MACE-MPA-0 (machine-learned potential) run on HfGeSiS6 in #3 finished: frequency of the lowest Γ-point optical mode (negative values denote imaginary frequencies) = -78.09 cm⁻¹
PBE run on wurtzite indium antimonide, (11-20) in-plane biaxial strain of +2.4% finished: frequency of the lowest Γ-point optical mode (negative values denote imaginary frequencies) = 32.42 cm⁻¹
LDA run on MoSiC2 in #186 finished: frequency of the lowest Γ-point optical mode (negative values denote imaginary frequencies) = 76.96 cm⁻¹
PBEsol run on Li2MgIn in Fm-3m finished: frequency of the lowest Γ-point optical mode (negative values denote imaginary frequencies) = 153.0 cm⁻¹
LDA run on w-boron nitride, -1.5% uniaxial deformation along [0001] finished: frequency of the lowest Γ-point optical mode (negative values denote imaginary frequencies) = 476.8 cm⁻¹, average high-frequency dielectric constant = 4.560 [experiment: unstrained BN (zincblende, F-43m): electronic permittivity 4.46 (300 K)]
MACE-MPA-0 (machine-learned potential) run on Sr2PbZrO6 in #123 finished: frequency of the lowest Γ-point optical mode (negative values denote imaginary frequencies) = -92.97 cm⁻¹
PBEsol run on ZnSiN2 in R3m, -2.25% uniaxial strain along [11-20], other dimensions held finished: frequency of the lowest Γ-point optical mode (negative values denote imaginary frequencies) = 157.4 cm⁻¹
SevenNet-l3i5 (machine-learned potential) run on LaSi2TaO8 in I-4m2 finished: frequency of the lowest Γ-point optical mode (negative values denote imaginary frequencies) = 93.51 cm⁻¹
PET-OMAD-S (machine-learned potential) run on Ge7C in #156 finished: frequency of the lowest Γ-point optical mode (negative values denote imaginary frequencies) = 47.91 cm⁻¹
CHGNet 0.3.0 (machine-learned potential) run on InGaMgO4 in #160 finished: frequency of the lowest Γ-point optical mode (negative values denote imaginary frequencies) = 88.47 cm⁻¹
r2SCAN+rVV10 run on Hf2ZrSe6 in P-31m, at 6 GPa finished: frequency of the lowest Γ-point optical mode (negative values denote imaginary frequencies) = 66.17 cm⁻¹
PET-OMat-S (machine-learned potential) run on CrFeNi2P2 in #189 finished: frequency of the lowest Γ-point optical mode (negative values denote imaginary frequencies) = 75.83 cm⁻¹
PBE run on ordered Ge0.75Si0.25 in #166, (0001) in-plane biaxial strain of +0.5% finished: frequency of the lowest Γ-point optical mode (negative values denote imaginary frequencies) = 53.86 cm⁻¹
LDA run on 1T-TaS2 in P-3m1, -1% uniaxial strain along [1-100] finished: frequency of the lowest Γ-point optical mode (negative values denote imaginary frequencies) = 231.8 cm⁻¹
PET-MAD-S 1.6+D3(BJ) (machine-learned potential) run on LiInF4 in #166 finished: frequency of the lowest Γ-point optical mode (negative values denote imaginary frequencies) = -102.7 cm⁻¹
SevenNet-0 (machine-learned potential) run on Au2AgSn2 in #141 finished: frequency of the lowest Γ-point optical mode (negative values denote imaginary frequencies) = -28.85 cm⁻¹
MACE-MPA-0 (machine-learned potential) run on In3Al3N4As2 in #156 finished: frequency of the lowest Γ-point optical mode (negative values denote imaginary frequencies) = 45.35 cm⁻¹
PET-MAD-S 1.6 (machine-learned potential) run on SrHfCu2Sb4 in #99 finished: frequency of the lowest Γ-point optical mode (negative values denote imaginary frequencies) = 11.92 cm⁻¹
PET-MAD-S 1.6 (machine-learned potential) run on NiAs-type MoN in P63/mmc finished: frequency of the lowest Γ-point optical mode (negative values denote imaginary frequencies) = 155.2 cm⁻¹
PET-OMat-S (machine-learned potential) run on MgHg3S3Se in R3m finished: frequency of the lowest Γ-point optical mode (negative values denote imaginary frequencies) = 20.97 cm⁻¹
PBE run on rutile-type tungsten dioxide finished: frequency of the lowest Γ-point optical mode (negative values denote imaginary frequencies) = 136.2 cm⁻¹
PET-OMAD-S (machine-learned potential) run on hcp ruthenium in #194 finished: frequency of the lowest Γ-point optical mode (negative values denote imaginary frequencies) = 207.0 cm⁻¹
PBEsol run on Sc5YN6 in #12 finished: frequency of the lowest Γ-point optical mode (negative values denote imaginary frequencies) = 163.8 cm⁻¹
SevenNet-0 (machine-learned potential) run on ScBi2FeO6 in #146 finished: frequency of the lowest Γ-point optical mode (negative values denote imaginary frequencies) = 74.81 cm⁻¹